Calculated properties

Within r2SCAN, an O atom (bonded to 1 In and 2 Ga; 2.89 Å from the defect) at interstitial H (charge -1; as H on metal; nearest metals Ga at 1.5 Å, In at 2.2 Å, Ga at 2.7 Å, Ga at 3.1 Å and Ga at 3.2 Å) in amorphous oxide of In and Ga in the atomic ratio 1:5 (remark: not checked against measurements; a learned potential made the glass; usually not the lowest form at this charge; without the cell's charged background, about 0.2 eV higher per unit of positive charge; with the core hole its sign may differ) is found to have an O 1s BE shift (initial state only) vs. mean O BE of the defect-free film of -0.31 eV and an initial-state O 1s core-level binding energy shift relative to the same atom in the defect-free structure of -0.23 eV.
An O atom (bonded to 3 In and 1 Zn; 3.71 Å from the defect) at an O vacancy holding two H (charge 0; as two H on metals; the missing O was bonded to 3 In and 1 Zn; nearest metals In at 2.0 Å, Zn at 2.1 Å, In at 2.2 Å, In at 2.3 Å and Zn at 3.6 Å) in amorphous In-Ga-Zn-O (In:Ga:Zn = 2:1:2) was studied in r2SCAN (remark: not checked against measurements; a learned potential made the glass; with the core hole its sign may differ), where its O 1s BE shift (initial state only) vs. mean O BE of the defect-free film equals 0.62 eV and its initial-state O 1s core-level binding energy shift relative to the same atom in the defect-free structure equals 0.10 eV.
Within r2SCAN, an O atom (neighbours Ga at 1.86 Å (which has 5 O), Ga at 1.98 Å (4 O), In at 2.07 Å (5 O); 2.44 Å from the defect) at interstitial H (charge -1; as H on metal; nearest metals Ga at 1.6 Å, Ga at 2.0 Å, Ga at 2.9 Å, Ga at 3.0 Å and In at 3.1 Å) in amorphous oxide of In and Ga in the atomic ratio 1:2 (remark: not checked against measurements; a learned potential made the glass; usually not the lowest form at this charge; without the cell's charged background, about 0.2 eV higher per unit of positive charge; with the core hole its sign may differ) is found to have an O 1s BE shift (initial state only) vs. mean O BE of the defect-free film of -0.35 eV and an initial-state O 1s core-level binding energy shift relative to the same atom in the defect-free structure of -0.65 eV.
Within r2SCAN, an O atom (bonded to 4 In; 2.83 Å from the defect) at interstitial H (charge +1; as a hydroxyl; nearest metals Zn at 2.4 Å, In at 2.6 Å, In at 2.8 Å, In at 2.8 Å and In at 3.4 Å) in amorphous oxide of In and Zn in the atomic ratio 2:1 (remark: not checked against measurements; a learned potential made the glass; includes a lasting rearrangement of the glass; without the cell's charged background, about 0.2 eV higher per unit of positive charge; with the core hole its sign may differ) is found to have an O 1s BE shift (initial state only) vs. mean O BE of the defect-free film of 0.56 eV and an initial-state O 1s core-level binding energy shift relative to the same atom in the defect-free structure of -0.12 eV.
An O atom (bonded to 1 Ga and 2 Zn; 3.39 Å from the defect) at an O vacancy (charge +2; the missing O was bonded to 1 In and 2 Ga; nearest metals Ga at 2.0 Å, In at 2.4 Å, Ga at 3.0 Å, Ga at 3.1 Å and Ga at 3.2 Å) in amorphous In-Ga-Zn-O (In:Ga:Zn = 1:2:1) was studied in r2SCAN (remark: not checked against measurements; a learned potential made the glass; without the cell's charged background, about 0.2 eV higher per unit of positive charge; with the core hole its sign may differ), where its O 1s BE shift (initial state only) vs. mean O BE of the defect-free film equals -0.10 eV and its initial-state O 1s core-level binding energy shift relative to the same atom in the defect-free structure equals 0.36 eV.
An O atom (neighbours Zn at 1.92 Å (which has 4 O), Zn at 2.07 Å (4 O), In at 2.11 Å (5 O), In at 2.43 Å (5 O); 2.37 Å from the defect) at interstitial H (charge -1; as H on metal; nearest metals In at 1.8 Å, In at 1.9 Å, Zn at 2.9 Å, Zn at 3.0 Å and Zn at 3.2 Å) in amorphous oxide of In and Zn in the atomic ratio 1:1 was studied in r2SCAN (remark: not checked against measurements; a learned potential made the glass; usually not the lowest form at this charge; without the cell's charged background, about 0.2 eV higher per unit of positive charge; with the core hole its sign may differ), where its O 1s BE shift (initial state only) vs. mean O BE of the defect-free film equals -0.03 eV and its initial-state O 1s core-level binding energy shift relative to the same atom in the defect-free structure equals -0.47 eV.
Within r2SCAN, an O atom (bonded to 4 In; 3.53 Å from the defect) at an O vacancy holding one H (charge +1; as H on metal; the missing O was bonded to 2 In and 1 Ga; nearest metals Ga at 1.9 Å, In at 2.1 Å, In at 2.7 Å, In at 3.3 Å and In at 3.5 Å) in amorphous In-Ga oxide (In:Ga = 2:1) (remark: not checked against measurements; a learned potential made the glass; without the cell's charged background, about 0.2 eV higher per unit of positive charge; with the core hole its sign may differ) is found to have an O 1s BE shift (initial state only) vs. mean O BE of the defect-free film of -0.01 eV and an initial-state O 1s core-level binding energy shift relative to the same atom in the defect-free structure of 0.03 eV.
Within r2SCAN, an O atom (bonded to 1 In and 3 Zn; 3.45 Å from the defect) at interstitial H (charge +1; as a hydroxyl; nearest metals Ga at 2.4 Å, In at 2.5 Å, Zn at 2.6 Å, Zn at 2.7 Å and In at 3.2 Å) in amorphous In-Ga-Zn-O (In:Ga:Zn = 2:1:3) (remark: not checked against measurements; a learned potential made the glass; includes a lasting rearrangement of the glass; without the cell's charged background, about 0.2 eV higher per unit of positive charge; with the core hole its sign may differ) is found to have an O 1s BE shift (initial state only) vs. mean O BE of the defect-free film of -0.35 eV and an initial-state O 1s core-level binding energy shift relative to the same atom in the defect-free structure of 0.10 eV.
Within r2SCAN, an O atom (bonded to 2 In and 1 Ga; 3.13 Å from the defect) at an O vacancy (charge 0; the missing O was bonded to 3 In; nearest metals In at 1.6 Å, In at 2.2 Å, In at 2.6 Å, In at 2.8 Å and Ga at 3.0 Å) in amorphous oxide of In and Ga in the atomic ratio 3:1 (remark: not checked against measurements; a learned potential made the glass; with the core hole its sign may differ) is found to have an O 1s BE shift (initial state only) vs. mean O BE of the defect-free film of 0.16 eV and an initial-state O 1s core-level binding energy shift relative to the same atom in the defect-free structure of 0.17 eV.
An O atom (bonded to 2 In and 1 Zn; 3.15 Å from the defect) at an O vacancy holding one H (charge +1; as H on metal; the missing O was bonded to 4 In; nearest metals In at 2.0 Å, In at 2.4 Å, In at 2.4 Å, In at 2.9 Å and In at 3.4 Å) in amorphous In-Zn oxide (In:Zn = 5:1) was studied in r2SCAN (remark: not checked against measurements; a learned potential made the glass; without the cell's charged background, about 0.2 eV higher per unit of positive charge; with the core hole its sign may differ), where its O 1s BE shift (initial state only) vs. mean O BE of the defect-free film equals 0.13 eV and its initial-state O 1s core-level binding energy shift relative to the same atom in the defect-free structure equals -0.05 eV.
Within r2SCAN, an O atom (bonded to 1 Ga and 3 Zn; 3.20 Å from the defect) at an O vacancy (charge +2; the missing O was bonded to 2 Ga and 2 Zn; nearest metals Ga at 2.2 Å, Zn at 2.4 Å, Zn at 2.5 Å, Ga at 2.6 Å and Ga at 3.2 Å) in amorphous oxide of Ga and Zn in the atomic ratio 1:1 (remark: not checked against measurements; a learned potential made the glass; without the cell's charged background, about 0.2 eV higher per unit of positive charge; with the core hole its sign may differ) is found to have an O 1s BE shift (initial state only) vs. mean O BE of the defect-free film of 0.04 eV and an initial-state O 1s core-level binding energy shift relative to the same atom in the defect-free structure of 0.13 eV.
Within r2SCAN, an O atom (neighbours Zn at 1.97 Å (which has 4 O), Zn at 2.11 Å (4 O), In at 2.18 Å (5 O), In at 2.26 Å (6 O); 2.54 Å from the defect) at interstitial H (charge -1; as H on metal; nearest metals Zn at 1.6 Å, In at 1.9 Å, Zn at 2.4 Å, Zn at 3.1 Å and Zn at 3.4 Å) in amorphous oxide of In and Zn in the atomic ratio 1:3 (remark: not checked against measurements; a learned potential made the glass; usually not the lowest form at this charge; without the cell's charged background, about 0.2 eV higher per unit of positive charge; with the core hole its sign may differ) is found to have an O 1s BE shift (initial state only) vs. mean O BE of the defect-free film of -0.63 eV and an initial-state O 1s core-level binding energy shift relative to the same atom in the defect-free structure of -0.39 eV.
Within r2SCAN, an O atom (bonded to 2 Ga and 2 Zn; 3.73 Å from the defect) at an O vacancy (charge +2; the missing O was bonded to 4 Zn; nearest metals Zn at 2.2 Å, Zn at 2.6 Å, Zn at 2.8 Å, Ga at 3.1 Å and Zn at 3.3 Å) in amorphous oxide of Ga and Zn in the atomic ratio 1:2 (remark: not checked against measurements; a learned potential made the glass; includes a lasting rearrangement of the glass; without the cell's charged background, about 0.2 eV higher per unit of positive charge; with the core hole its sign may differ) is found to have an O 1s BE shift (initial state only) vs. mean O BE of the defect-free film of 0.52 eV and an initial-state O 1s core-level binding energy shift relative to the same atom in the defect-free structure of 0.02 eV.
Within r2SCAN, an O atom (neighbours Ga at 1.88 Å (which has 4 O), Ga at 1.88 Å (4 O), Ga at 1.89 Å (5 O)) in amorphous In-Ga-Zn-O (In:Ga:Zn = 2:3:1) (pristine, quenched model 3) (remark: not checked against measurements; a learned potential made the glass) is found to have an O 1s BE shift (initial state only) vs. mean O BE of the defect-free film of 0.47 eV.
An O atom (bonded to 4 In; 2.66 Å from the defect) at an O vacancy with one H 2.8 Å away (charge -1; as H on metal; the missing O was bonded to 4 In; the metals nearest to the vacant site are In at 1.8 Å, In at 2.1 Å, In at 2.1 Å, In at 2.6 Å and In at 3.7 Å) in glassy In2O3 was studied in r2SCAN (remark: not checked against measurements; a learned potential made the glass; it may ionize in a larger cell; metals trap two of the electrons, and in HSE06 such forms are almost never as stable as charge +1; without the cell's charged background, about 0.2 eV higher per unit of positive charge; with the core hole its sign may differ), where its O 1s BE shift (initial state only) vs. mean O BE of the defect-free film equals 0.38 eV and its initial-state O 1s core-level binding energy shift relative to the same atom in the defect-free structure equals 0.23 eV.
Within r2SCAN, an O atom (bonded to 1 Ga and 2 Zn; 3.98 Å from the defect) at an O vacancy holding one H (charge -1; as H on metal; the missing O was bonded to 2 Ga and 1 Zn; nearest metals Ga at 1.5 Å, Ga at 1.6 Å, Zn at 2.0 Å, Ga at 3.5 Å and Zn at 3.5 Å) in amorphous In-Ga-Zn-O (In:Ga:Zn = 1:3:2) (remark: not checked against measurements; a learned potential made the glass; metals trap two of the electrons, and in HSE06 such forms are almost never as stable as charge +1; without the cell's charged background, about 0.2 eV higher per unit of positive charge; with the core hole its sign may differ) is found to have an O 1s BE shift (initial state only) vs. mean O BE of the defect-free film of 0.27 eV and an initial-state O 1s core-level binding energy shift relative to the same atom in the defect-free structure of -0.02 eV.
Within r2SCAN, an O atom (bonded to 2 In and 2 Zn; 3.29 Å from the defect) at an O vacancy (charge 0; the missing O was bonded to 3 In and 1 Ga; nearest metals In at 1.9 Å, In at 2.1 Å, In at 2.3 Å, Ga at 2.9 Å and Zn at 3.3 Å) in amorphous In-Ga-Zn oxide (In:Ga:Zn = 3:1:2) (remark: not checked against measurements; a learned potential made the glass; with the core hole its sign may differ) is found to have an O 1s BE shift (initial state only) vs. mean O BE of the defect-free film of -0.08 eV and an initial-state O 1s core-level binding energy shift relative to the same atom in the defect-free structure of -0.03 eV.
An O atom (bonded to 4 Zn; 3.07 Å from the defect) at an O vacancy (charge 0; the missing O was bonded to 4 Zn; nearest metals Zn at 1.6 Å, Zn at 1.7 Å, Zn at 1.8 Å, Zn at 2.5 Å and In at 3.0 Å) in amorphous oxide of In and Zn in the atomic ratio 1:5 was studied in r2SCAN (remark: not checked against measurements; a learned potential made the glass; it may ionize in a larger cell; with the core hole its sign may differ), where its O 1s BE shift (initial state only) vs. mean O BE of the defect-free film equals -0.46 eV and its initial-state O 1s core-level binding energy shift relative to the same atom in the defect-free structure equals -0.11 eV.
Within r2SCAN, an O atom (bonded to 4 In; 2.92 Å from the defect) at an O vacancy (charge +2; the missing O was bonded to 3 In and 1 Ga; nearest metals In at 2.2 Å, In at 2.3 Å, Ga at 2.4 Å, In at 2.5 Å and In at 3.3 Å) in amorphous In-Ga-Zn-O (In:Ga:Zn = 2:1:1) (remark: not checked against measurements; a learned potential made the glass; without the cell's charged background, about 0.2 eV higher per unit of positive charge; with the core hole its sign may differ) is found to have an O 1s BE shift (initial state only) vs. mean O BE of the defect-free film of 0.58 eV and an initial-state O 1s core-level binding energy shift relative to the same atom in the defect-free structure of 0.28 eV.
An O atom (bonded to 1 Ga and 2 Zn; 3.99 Å from the defect) at interstitial H (charge +1; as a hydroxyl; nearest metals Ga at 2.3 Å, In at 2.8 Å, Ga at 3.0 Å, Zn at 3.1 Å and Ga at 3.2 Å) in amorphous In-Ga-Zn-O (In:Ga:Zn = 1:4:1) was studied in r2SCAN (remark: not checked against measurements; a learned potential made the glass; includes a lasting rearrangement of the glass; without the cell's charged background, about 0.2 eV higher per unit of positive charge; with the core hole its sign may differ), where its O 1s BE shift (initial state only) vs. mean O BE of the defect-free film equals -0.50 eV and its initial-state O 1s core-level binding energy shift relative to the same atom in the defect-free structure equals 0.16 eV.
Within r2SCAN, an O atom (of a hydroxyl; neighbours Ga at 1.93 Å (which has 5 O), Zn at 2.18 Å (5 O), Zn at 2.24 Å (5 O); H at 0.971 Å; 0.97 Å from the defect) at interstitial H (charge +1; as a hydroxyl; nearest metals Ga at 2.3 Å, Zn at 2.6 Å, Zn at 2.6 Å, Ga at 3.0 Å and Zn at 3.3 Å) in amorphous Ga-Zn oxide (Ga:Zn = 2:1) (remark: not checked against measurements; a learned potential made the glass; without the cell's charged background, about 0.2 eV higher per unit of positive charge; with the core hole its sign may differ) is found to have an O 1s BE shift (initial state only) vs. mean O BE of the defect-free film of 1.17 eV and an initial-state O 1s core-level binding energy shift relative to the same atom in the defect-free structure of 1.41 eV.
Within r2SCAN, an O atom (bonded to 3 Ga; 3.22 Å from the defect) at an O vacancy (charge +2; the missing O was bonded to 3 Ga; nearest metals Ga at 1.9 Å, Ga at 2.2 Å, Ga at 2.9 Å, Ga at 3.0 Å and Ga at 3.2 Å) in glassy Ga2O3 (remark: not checked against measurements; a learned potential made the glass; includes a lasting rearrangement of the glass; without the cell's charged background, about 0.2 eV higher per unit of positive charge; with the core hole its sign may differ) is found to have an O 1s BE shift (initial state only) vs. mean O BE of the defect-free film of 0.84 eV and an initial-state O 1s core-level binding energy shift relative to the same atom in the defect-free structure of 0.12 eV.
Within r2SCAN, an O atom (bonded to 1 Ga and 2 Zn; 3.73 Å from the defect) at interstitial H (charge +1; as a hydroxyl; nearest metals Ga at 2.4 Å, Zn at 2.5 Å, Ga at 2.7 Å, Zn at 2.8 Å and In at 2.9 Å) in amorphous In-Ga-Zn-O (In:Ga:Zn = 1:1:2) (remark: not checked against measurements; a learned potential made the glass; without the cell's charged background, about 0.2 eV higher per unit of positive charge; with the core hole its sign may differ) is found to have an O 1s BE shift (initial state only) vs. mean O BE of the defect-free film of -0.37 eV and an initial-state O 1s core-level binding energy shift relative to the same atom in the defect-free structure of 0.10 eV.
Within r2SCAN, an O atom (bonded to 2 In and 2 Zn; 2.62 Å from the defect) at an O vacancy holding one H (charge -1; as H on metal; the missing O was bonded to 2 In and 2 Zn; nearest metals In at 1.7 Å, Zn at 1.9 Å, In at 2.1 Å, Zn at 2.4 Å and Ga at 3.4 Å) in amorphous InGaZnO4 (cooled at 3 K/ps) (remark: not checked against measurements; a learned potential made the glass; it may ionize in a larger cell; metals trap two of the electrons, and in HSE06 such forms are almost never as stable as charge +1; without the cell's charged background, about 0.2 eV higher per unit of positive charge; with the core hole its sign may differ) is found to have an O 1s BE shift (initial state only) vs. mean O BE of the defect-free film of 0.18 eV and an initial-state O 1s core-level binding energy shift relative to the same atom in the defect-free structure of 0.10 eV.
Within r2SCAN, an O atom (bonded to 3 In and 1 Zn; 3.18 Å from the defect) at an O vacancy holding two H (charge 0; as two H on metals; the missing O was bonded to 1 In, 1 Ga and 1 Zn; nearest metals Ga at 1.8 Å, Zn at 1.9 Å, In at 2.2 Å, Ga at 3.2 Å and Ga at 3.5 Å) in amorphous In-Ga-Zn-O (In:Ga:Zn = 3:2:1) (remark: not checked against measurements; a learned potential made the glass; with the core hole its sign may differ) is found to have an O 1s BE shift (initial state only) vs. mean O BE of the defect-free film of 0.31 eV and an initial-state O 1s core-level binding energy shift relative to the same atom in the defect-free structure of -0.08 eV.
Within r2SCAN, an O atom (bonded to 2 Ga and 1 Zn; 2.94 Å from the defect) at an O vacancy holding two H (charge 0; as two H on metals; the missing O was bonded to 3 Ga; nearest metals Ga at 1.8 Å, Ga at 2.1 Å, Ga at 2.2 Å, Ga at 3.1 Å and Zn at 3.4 Å) in amorphous Ga-Zn oxide (Ga:Zn = 5:1) (remark: not checked against measurements; a learned potential made the glass; with the core hole its sign may differ) is found to have an O 1s BE shift (initial state only) vs. mean O BE of the defect-free film of 0.12 eV and an initial-state O 1s core-level binding energy shift relative to the same atom in the defect-free structure of 0.22 eV.
Within r2SCAN, an O atom (bonded to 2 In and 2 Ga; 3.02 Å from the defect) at an O vacancy holding one H (charge -1; as H on metal; the missing O was bonded to 2 In and 1 Ga; nearest metals In at 2.0 Å, Ga at 2.2 Å, In at 2.3 Å, In at 3.4 Å and Ga at 3.6 Å) in amorphous In-Ga-Zn-O (In:Ga:Zn = 3:1:1) (remark: not checked against measurements; a learned potential made the glass; metals trap two of the electrons, and in HSE06 such forms are almost never as stable as charge +1; without the cell's charged background, about 0.2 eV higher per unit of positive charge; with the core hole its sign may differ) is found to have an O 1s BE shift (initial state only) vs. mean O BE of the defect-free film of 0.43 eV and an initial-state O 1s core-level binding energy shift relative to the same atom in the defect-free structure of -0.17 eV.
Within r2SCAN, an O atom (bonded to 3 In; 2.49 Å from the defect) at interstitial H (charge +1; as a hydroxyl; nearest metals In at 2.6 Å, In at 2.7 Å, In at 2.7 Å, In at 3.0 Å and In at 3.1 Å) in amorphous In-Ga-Zn-O (In:Ga:Zn = 4:1:1) (remark: not checked against measurements; a learned potential made the glass; without the cell's charged background, about 0.2 eV higher per unit of positive charge; with the core hole its sign may differ) is found to have an O 1s BE shift (initial state only) vs. mean O BE of the defect-free film of -0.18 eV and an initial-state O 1s core-level binding energy shift relative to the same atom in the defect-free structure of 0.37 eV.
Within r2SCAN, an O atom (neighbours Ga at 1.95 Å (which has 5 O), In at 2.10 Å (5 O), Zn at 2.13 Å (4 O), Zn at 2.13 Å (4 O); 3.1 Å from the defect) at an O vacancy holding one H (charge +1; as H on metal; the missing O was bonded to 3 In and 1 Zn; nearest metals In at 2.2 Å, In at 2.5 Å, Zn at 2.5 Å, In at 2.5 Å and In at 3.0 Å) in amorphous In-Ga-Zn oxide (In:Ga:Zn = 1:3:6) (remark: not checked against measurements; a learned potential made the glass; without the cell's charged background, about 0.2 eV higher per unit of positive charge; with the core hole its sign may differ) is found to have an O 1s BE shift (initial state only) vs. mean O BE of the defect-free film of 0.50 eV and an initial-state O 1s core-level binding energy shift relative to the same atom in the defect-free structure of 0.35 eV.
Within r2SCAN, an O atom (bonded to 2 In and 2 Zn; 3.70 Å from the defect) at interstitial H (charge +1; as a hydroxyl; nearest metals Zn at 2.4 Å, Zn at 2.5 Å, Zn at 2.5 Å, Zn at 2.7 Å and In at 3.2 Å) in amorphous In-Ga-Zn-O (In:Ga:Zn = 1:1:4) (remark: not checked against measurements; a learned potential made the glass; without the cell's charged background, about 0.2 eV higher per unit of positive charge; with the core hole its sign may differ) is found to have an O 1s BE shift (initial state only) vs. mean O BE of the defect-free film of 0.52 eV and an initial-state O 1s core-level binding energy shift relative to the same atom in the defect-free structure of 0.01 eV.
An O atom (bonded to 1 Ga and 3 Zn; 3.76 Å from the defect) at interstitial H (charge -1; as a hydroxyl; nearest metals Zn at 2.4 Å, Zn at 2.4 Å, Zn at 2.5 Å, Ga at 2.6 Å and Zn at 2.8 Å) in amorphous oxide of Ga and Zn in the atomic ratio 1:5 was studied in r2SCAN (remark: not checked against measurements; a learned potential made the glass; metals trap two of the electrons, and in HSE06 such forms are almost never as stable as charge +1; without the cell's charged background, about 0.2 eV higher per unit of positive charge; with the core hole its sign may differ), where its O 1s BE shift (initial state only) vs. mean O BE of the defect-free film equals 0.33 eV and its initial-state O 1s core-level binding energy shift relative to the same atom in the defect-free structure equals -0.19 eV.